Calculated properties

Q: What does DFT-r2SCAN give for Al₂C (P6₃/mmc, no. 194)?
A: The atomic volume is 13.1 Å3/atom.

Task: estimate the HSE12s+SOC result for the (110) face of Rb₂HgO₂ (I4/mmm, no. 139) (11.6 Å thick layer).
Answer: theoretical smallest direct gap 3.687 eV

Q: What does DFT-r2SCAN give for a neutral H interstitial in CdZn7S7Se (Pm) (32-atom cell)?
A: The theoretical maximum bandgap in the neighbourhood of the Fermi energy is 1.724 eV and the theoretical energy gap between occupied and unoccupied states is 0.000 eV.

Q: What does DFT-r2SCAN give for BaPd₂Al₃ (Cmcm, no. 63)?
A: The a-axis length is 10.93 Å, the length of lattice vector b is 8.051 Å and the unit-cell parameter c is 5.511 Å.

Q: What does DFT-r2SCAN give for LaRhSi2 (P21/m)?
A: The formation energy per atom is -0.98 eV atom⁻¹.

Task: estimate the MS1 result for a cobalt substitutional on silicon in disilicon dinitride oxide (Si₂N₂O) (Cmc2₁, no. 36) (1 out of 16).
Answer: net μ_spin per cell 5 Bohr magnetons and largest local spin magnetic moment μ_spin 3.023 Bohr magnetons

Q: What does DFT-HSE06 give for the (101) face of K₂OsO₂Cl₄ (I4/mmm, no. 139) (10.8 Å thick layer)?
A: The theoretical smallest direct gap is 3.360 eV.

Task: estimate the r2SCAN+SOC result for HfNb2Se6 (C2/m) (remark: doubtful: it includes the strain energy of another functional's geometry).
Answer: formation energy per atom -1.13 eV atom⁻¹